{"formula": "magnesium vanadium oxide (MgV2O4)", "sg": "Imma", "xc": "PBEsol", "net magnetization [μB per atom]": 0.57}
{"formula": "PdNi2 intermetallic", "sg": "Immm", "case": "FM state", "xc": "PBEsol", "net magnetization [μB per atom]": 0.58}
{"formula": "Ti2CrPt intermetallic", "sg": "Fm-3m", "case": "in the Ti2MoPt lattice", "xc": "PBEsol", "net magnetization [μB per atom]": 0.00}
{"formula": "CoAg2Cu intermetallic", "sg": "P-6m2", "xc": "PBE", "net magnetization [μB per atom]": 0.43}
{"formula": "Fe2RuPd intermetallic", "sg": "Pmmm", "case": "in the Fe2CoPd lattice", "xc": "PBE", "net magnetization [μB per atom]": 1.28}
{"formula": "barium manganese antimonide (BaMnSb2)", "sg": "I4/mmm", "case": "at 1.5 GPa", "xc": "PBE+U", "net magnetization [μB per atom]": 0.00}
{"formula": "cubic SrVO3", "sg": "Pm-3m", "case": "spins ferromagnetic", "xc": "PBEsol", "remark": "doubtful", "net magnetization [μB per atom]": 0.06}
{"formula": "NiAs-type iron(II) sulfide", "case": "in the FeSe lattice", "xc": "PBEsol", "net magnetization [μB per atom]": 1.29}
{"formula": "Li2MnP2O7", "sg": "C2/c", "xc": "r2SCAN", "net magnetization [μB per atom]": 0.00}
{"formula": "sodium nickel vanadium oxide (NaNiV2O7)", "sg": "P2/c", "xc": "r2SCAN", "net magnetization [μB per atom]": 0.09}
{"formula": "magnesium chromium oxide (Mg3CrO5)", "sg": "P4/nmm", "xc": "r2SCAN", "net magnetization [μB per atom]": 0.22}
{"formula": "MnFe3Ni4", "sg": "P2/m", "xc": "AM05", "net magnetization [μB per atom]": 1.45}
{"formula": "tungsten vanadium rhenium sulfide (WV2ReS8)", "sg": "P-6m2", "case": "sheared by +3% between the [1-100] and [0001] axes", "xc": "PBE+D3(BJ)", "net magnetization [μB per atom]": 0.11}
{"formula": "HfVSe4", "case": "sheet", "xc": "HSE06", "net magnetization [μB per atom]": 0.20}
{"formula": "Fe3PtNi3 intermetallic", "sg": "R3m", "case": "-2.4% (0001) biaxial strain", "xc": "PBE", "net magnetization [μB per atom]": 1.44}
{"formula": "PbSrFeBiO6", "sg": "F-43m", "case": "on the lattice of BaSrFeBiO6", "xc": "PBEsol", "net magnetization [μB per atom]": 0.29}
{"formula": "Ni2SeO", "sg": "P4/mmm", "case": "at 5 GPa", "xc": "PBE", "remark": "doubtful", "net magnetization [μB per atom]": 0.28}
{"formula": "calcium cadmium nickel oxide (Ca2CdNiO6)", "sg": "P4/mmm", "case": "in the Ca2MnNiO6 lattice", "xc": "PBEsol", "net magnetization [μB per atom]": 0.07}
{"formula": "iron platinum boride (FePt3B2)", "sg": "Fmm2", "xc": "PBE", "net magnetization [μB per atom]": 0.43}
{"formula": "hafnium niobium vanadium nitride (Hf2NbVN4)", "sg": "C2/m", "xc": "PBEsol", "net magnetization [μB per atom]": 0.05}
{"formula": "Li4Co3OF8", "sg": "Cm", "case": "+1% (100) biaxial strain", "xc": "PBEsol", "net magnetization [μB per atom]": 0.56}
{"formula": "niobium vanadium nitride (Nb4VN5)", "sg": "I4/mmm", "xc": "HSE06", "net magnetization [μB per atom]": 0.20}
{"formula": "tetragonal PbVO3", "case": "FM state", "xc": "WC", "net magnetization [μB per atom]": 0.20}
{"formula": "TaCo intermetallic", "sg": "P-6m2", "xc": "optB88-vdW", "net magnetization [μB per atom]": 0.38}